DFT results

PuSrO4 (C2/m, #12) by r2SCAN → effective mass of holes at 5° to the bc-plane normal 1.1 m₀, b-axis hole mass mh,b 2.5 m₀, hole effective mass at 5° from the c axis 2.9 m₀
TiRhCoSe4 (Cm, #8) by r2SCAN → effective mass of holes at 15° to the ab-plane normal 0.46 m₀, b-axis hole mass mh,b 1.2 m₀, m* of holes at 15° from the a-axis 2.4 m₀
molybdenum dioxydichloride (Pmm2, #25) by r²SCAN+rVV10 → effective hole mass parallel to a 0.76 m₀, b-axis hole mass mh,b 2.2 m₀, mh* along c 20 m₀
TmNd3Na4S8 (R-3m, #166) by r2SCAN → m* of holes parallel to the (001) plane 1.5 m₀, mh* along c 1.2 m₀
BiMgCaI (R-3m, #166) by r²SCAN+rVV10 → m* of holes parallel to the (001) plane 0.55 m₀
olivine-type Mn2SiS4 by r2SCAN → b-axis hole mass mh,b 0.51 m₀, mh* along c 1.4 m₀
selenium disulphide (P1, #1) by r²SCAN+rVV10 → hole effective mass at 13° from the c axis 0.94 m₀, effective mass of holes at 14° to the bc-plane normal 1.6 m₀, effective mass of holes at 20° to the ac-plane normal 4.9 m₀
C10H14Cl2N8O3 (P-1, #2) by r²SCAN+rVV10 → hole mass mh at 10 degrees from [1−10] 4.3 m₀, effective mass of holes at 17° to the ab-plane normal 10 m₀
PbBa3Br8 (I4/mmm, #139) by r²SCAN+rVV10 → m* of holes parallel to the (001) plane 1.2 m₀, mh* along c 1.0 m₀
C22H14BrN3 (Cc, #9) by r²SCAN+rVV10 → mh* along c 6.4 m₀
Na2BaMgP2O8 (P-3, #147) by r2SCAN → m* of holes parallel to the (001) plane 6.9 m₀, mh* along c 2.5 m₀
vanadium(IV) carbonate (P2_1/c, #14) by r²SCAN+U → hole mass mh at 10 degrees from [10−1] 3.1 m₀, effective mass of holes at 29° to the bc-plane normal 8.8 m₀, b-axis hole mass mh,b 8.8 m₀
Tb2LiRbS4 (Cmcm, #63) by r2SCAN → mh* along c 0.73 m₀, effective hole mass parallel to a 2.0 m₀, b-axis hole mass mh,b 4.0 m₀
SmNdK2S4 (P2/m, #10) by r²SCAN+rVV10 → b-axis hole mass mh,b 0.66 m₀, effective hole mass parallel to a 0.67 m₀, effective hole mass along the ab-plane normal 3.3 m₀
monocalcium silicate (Imma, #74) by r2SCAN → effective hole mass parallel to a 0.83 m₀, mh* along c 0.98 m₀, b-axis hole mass mh,b 7.4 m₀
Ga2SrBr4 (C2/m, #12) by r²SCAN+rVV10 → hole mass mh at 23 degrees from [10−1] 1.5 m₀, b-axis hole mass mh,b 1.7 m₀, hole mass mh at 27 degrees from [101] 3.2 m₀